Simulation summary

According to r²SCAN, Cs2AlF5 [P4/mmm] has an electron effective mass of 0.66 m₀.
According to r²SCAN, NbTl2IO6 [R3m, no. 160] (remark: doubtful) has an electron effective mass of 2.16 m₀.
At the HSE06 level, Mg2Cd2ZnS5 [Cm] shows an electron effective mass of 0.22 m₀.
At the WC level, Li3NaRb2H6 [C2, no. 5] (remark: doubtful) shows an electron effective mass of 0.53 m₀.
According to GGA-PBEsol, PdYP [F-43m, no. 216] (remark: doubtful) has an electron effective mass of 0.40 m₀.
At the LDA level, CdHgZn4S4Se2 [Cm] shows an electron effective mass of 0.08 m₀.
At the GGA-PBEsol level, Sb2Ti4O11 [C2/m, no. 12] shows an electron effective mass of 1.35 m₀.
According to GGA-PBEsol, Zn3STe2 [P63mc, no. 186] has an electron effective mass of 0.11 m₀.
According to r2SCAN+rVV10, SnTlF3 [R-3, no. 148] has an electron effective mass of 0.83 m₀.
At the SCAN+rVV10 level, NaScBa2O4 [P4/mmm, no. 123] shows an electron effective mass of 0.47 m₀.
At the r²SCAN level, In2PAs [C2/m] (remark: doubtful) shows an electron effective mass of 0.06 m₀.
According to GGA-PBEsol, ordered HgMo0.5W0.5O4 [C2, no. 5] has an electron effective mass of 0.79 m₀.
At the r²SCAN level, Rb2AsOF5 [I4mm, no. 107] shows an electron effective mass of 0.79 m₀.
According to GGA-PBEsol, ScLi2CsBr6 [R-3, no. 148] (remark: doubtful) has an electron effective mass of 2.78 m₀.
At the GGA-PBEsol level, Sr2Ba2SbBr5 [Immm, no. 71] shows an electron effective mass of 0.40 m₀.
According to LDA, GaNaPH [P3m1, no. 156] has an electron effective mass of 0.28 m₀.